DFT results

F absorbed interstitially beneath the Si/Ti mixed-terminated (131) surface of C54-type TiSi₂, axes a < b < c, 1.4 F atoms/nm², most stable site 2.15 to 4.3 Å deep / RPBE on rescaled rev-vdW-DF2 geometries (remark: the same calculation in rev-vdW-DF2 missed its lab check on pure metals; metastable, as a structure with a displaced host atom lies lower) / reaction energy for HF(g) → F(absorbed) + ½ H₂(g) (negative if exothermic): 2.32 eV / energy difference ΔE with respect to F at the surface adsorption site: 4.15 eV